Computed values

| Compound | System | Method | Remark | Reaction energy from total electronic energies [eV] | Thermodynamic driving force as ΔG of reaction at 200 °C, each gas at 1 bar [eV] | Thermodynamic driving force as ΔG of reaction at 300 °C, each gas at 1 bar [eV] | Thermodynamic driving force as ΔG of reaction at 400 °C, each gas at 1 bar [eV] |
|---|---|---|---|---|---|---|---|
| MoCl₅(g) + 5/6 (CH₃)₂NNH₂(g) → Mo(s) + 5/3 HCN(g) + 5 HCl(g) | - | RPBE//rev-vdW-DF2 | this method missed its lab check, putting depositions too far uphill | 2.56 | -1.27 | -1.94 | -2.62 |
| reaction Ru(tmm)(CO)3(g) + 7 N2O(g) → Ru(s) + 3 CO2(g) + 4 CO(g) + 3 H2(g) + 7 N2(g) | tmm: trimethylenemethane | optB88-vdW//rev-vdW-DF2 | this method missed its lab check, putting depositions too far uphill | -13.03 | -20.14 | -21.41 | -22.68 |